Simulation summary

r2SCAN on r2SCAN+rVV10 geometries predicts that a Cl atom (in Cl2HSi; bonded to Si; one of 2 alike) of reacted SiHCl3 (split into Cl2H2OSi (with OH from the slab, with no bond to the surface) and Cl (on Si)) on OH/H-terminated Si(100)-(2×1) (one of each per dimer, all OH on the same side of the dimer row) (coverage 0.85 × 10¹⁴ cm⁻²) (remark: other products may be lower) has a Cl Bader charge (ground state) of -0.76 e, an atoms-in-molecules (AIM) charge on Cl with the core vacancy present and its charge counted of 0.04 e, a gain in QTAIM electron population of the adsorbate due to the core hole (exaggerates the charge transfer) of 0.11 and a highest minus lowest initial-state Cl 2p3/2 core-level shift (CLS) among like atoms of 0.12 eV. r2SCAN on r2SCAN+rVV10 geometries gives a Cl atom (in Cl2HSi; bonded to Si; one of 2 alike) of reacted SiHCl3 (split into Cl2HSi (on O) and Cl (on Mo)) on O-covered Mo(110) (0.50 ML, threefold sites, 2×1) (coverage 0.89 × 10¹⁴ cm⁻²) (remark: other products may be lower) a Cl Bader charge (ground state) of -0.74 e, an atoms-in-molecules (AIM) charge on Cl with the core vacancy present and its charge counted of -0.03 e, a gain in QTAIM electron population of the adsorbate due to the core hole (exaggerates the charge transfer) of 0.36 and a highest minus lowest initial-state Cl 2p3/2 core-level shift (CLS) among like atoms of 0.06 eV. r2SCAN on r2SCAN+rVV10 geometries predicts that a Cl atom (in ClHSi; bonded to Si; accepting an H bond from O) of the adsorbed product of the step O-H* + O-SiHCl2* → (O)2SiHCl* + HCl (earlier: SiHCl3 binds at O-H and loses Cl as HCl) on amorphous InGaZnO4 bearing 6.9 OH groups per square nanometer (coverage 0.86 × 10¹⁴ cm⁻²) (remark: one small patch, and a learned potential made the glass; the surface is metastable, as it has a lower form; the product may have lower forms) has a Cl Bader charge (ground state) of -0.79 e, an atoms-in-molecules (AIM) charge on Cl with the core vacancy present and its charge counted of -0.01 e and a gain in QTAIM electron population of the adsorbate due to the core hole (exaggerates the charge transfer) of 0.18. r2SCAN on r2SCAN+rVV10 geometries predicts that a Cl atom (in Cl3Hf; bonded to Hf; Cl-Hf 2.33 Å) of reacted HfCl4 (split into Cl3Hf (on Al and Ru) and Cl (on Al and Ru)) on clean RuAl(110) (coverage 1.00 × 10¹⁴ cm⁻²) (remark: other products may be lower) has a Cl Bader charge (ground state) of -0.63 e, an atoms-in-molecules (AIM) charge on Cl with the core vacancy present and its charge counted of 0.04 e and a gain in QTAIM electron population of the adsorbate due to the core hole (exaggerates the charge transfer) of 0.65. r2SCAN on r2SCAN+rVV10 geometries gives a Cl atom (bonded to Zr; one of 4 alike) of intact adsorbed ZrCl4 on SiO2(101) (α-cristobalite, 4.9 F nm⁻²) (coverage 0.61 × 10¹⁴ cm⁻²) a Cl Bader charge (ground state) of -0.56 e, an atoms-in-molecules (AIM) charge on Cl with the core vacancy present and its charge counted of 0.12 e, a gain in QTAIM electron population of the adsorbate due to the core hole (exaggerates the charge transfer) of 0.04 and a highest minus lowest initial-state Cl 2p3/2 core-level shift (CLS) among like atoms of 0.10 eV. r2SCAN on r2SCAN+rVV10 geometries gives a Cl atom (bonded to Sn; Cl-Sn 2.34 Å; one of 2 alike) of intact adsorbed SnCl4 on amorphous Al2O3 bearing 7.2 OH groups per square nanometer (coverage 0.90 × 10¹⁴ cm⁻²) (remark: one small patch, and a learned potential made the glass; the surface is metastable, as it has a lower form) a Cl Bader charge (ground state) of -0.57 e, an atoms-in-molecules (AIM) charge on Cl with the core vacancy present and its charge counted of 0.12 e, a gain in QTAIM electron population of the adsorbate due to the core hole (exaggerates the charge transfer) of 0.14 and a highest minus lowest initial-state Cl 2p3/2 core-level shift (CLS) among like atoms of 0.28 eV. r2SCAN on r2SCAN+rVV10 geometries predicts that a Cl atom (bonded to 3 Rh of the surface; one of 3 alike) of reacted PCl3 (split into P (on Rh) and 3 × Cl (on Rh)) on uncovered (111) face of rhodium (coverage 1.01 × 10¹⁴ cm⁻²) (remark: other products may be lower) has a Cl Bader charge (ground state) of -0.39 e, an atoms-in-molecules (AIM) charge on Cl with the core vacancy present and its charge counted of 0.00 e and a gain in QTAIM electron population of the adsorbate due to the core hole (exaggerates the charge transfer) of 0.71. r2SCAN on r2SCAN+rVV10 geometries gives a Cl atom (bonded to Ti of the surface) of reacted SiH2Cl2 (split into ClH2Si (on Ti) and Cl (on Ti)) on clean TiN(100) (coverage 0.86 × 10¹⁴ cm⁻²) (remark: other products may be lower) a Cl Bader charge (ground state) of -0.69 e, an atoms-in-molecules (AIM) charge on Cl with the core vacancy present and its charge counted of -0.01 e and a gain in QTAIM electron population of the adsorbate due to the core hole (exaggerates the charge transfer) of 0.42. r2SCAN on r2SCAN+rVV10 geometries gives a Cl atom (in Cl2H3HfN2; bonded to Hf; accepting an H bond from N; one of 2 alike) of the adsorbed product of the step N-HfCl3* + N2H4 → N-HfCl2(NHNH2)* + HCl (earlier: HfCl4 binds at N-H and loses Cl as HCl) on β-Si3N4(0001) with 6.0 NH2 and 6.0 NH per nm² (coverage 0.67 per nm²) (remark: the product may have lower forms) a Cl Bader charge (ground state) of -0.75 e, an atoms-in-molecules (AIM) charge on Cl with the core vacancy present and its charge counted of 0.03 e, a gain in QTAIM electron population of the adsorbate due to the core hole (exaggerates the charge transfer) of 0.22 and a highest minus lowest initial-state Cl 2p3/2 core-level shift (CLS) among like atoms of 0.21 eV. r2SCAN meta-GGA gives Cl in an interstitial position in hexagonal Ru (P63/mmc) (other low-energy Cl position, CN = 4 (Ru), 1.50 Å to the nearest regular Ru lattice site) a Cl Bader charge of -0.49 e and a Bader atomic volume of chlorine of 11.1 Å^3. r2SCAN on r2SCAN+rVV10 geometries gives a Cl atom (in Cl3Hf; bonded to Hf) of reacted HfCl4 (split into Cl3Hf (on Hf and O) and Cl (on Hf)) on (-111)-oriented monoclinic HfO2 after surface hydroxylation (2.3 × 10¹⁴ terminal and 2.3 × 10¹⁴ bridging OH groups/cm²) (coverage 0.76 × 10¹⁴ cm⁻²) (remark: other products may be lower) a Cl Bader charge (ground state) of -0.62 e, an atoms-in-molecules (AIM) charge on Cl with the core vacancy present and its charge counted of 0.10 e and a gain in QTAIM electron population of the adsorbate due to the core hole (exaggerates the charge transfer) of 0.26.